Simulation summary

compound	space group	system	theory	remark	result
cubic rhodium (Rh)	Fm3̄m	pure shear stress on the (110) plane in the [11̄0] direction	r²SCAN	run without spin, though a magnetic state lies lower at the highest stress	Cauchy shear stress at 1.4% shear strain 1.78 GPa; Cauchy shear stress at 3.5% shear strain 4.39 GPa; Cauchy shear stress at 7% shear strain 8.49 GPa; Cauchy shear stress at 10.5% shear strain 12.2 GPa; Cauchy shear stress at 14% shear strain 15.4 GPa
the reaction Al(CH3)3* → Al(CH3)2* + CH3* on Mo(110) precovered with 5.3 Cl per nm²	-	1.12 nm² cell	RPBE//rev-vdW-DF2	the layer rearranges into a higher form than its reference, and a lower one may exist	saddle-point energy with respect to the gaseous reactant 0.55 eV